## amorphous In-Ga oxide (In:Ga = 1:5), O atom (bonded to 3 Ga at 1.85 to 1.93 Å), defect-free, quenched sample 6
LAK on r2SCAN geometries results
remark: such values missed their lab check; a learned potential made the glass
quadrupole coupling C_Q of ¹⁷O: 5.21 MHz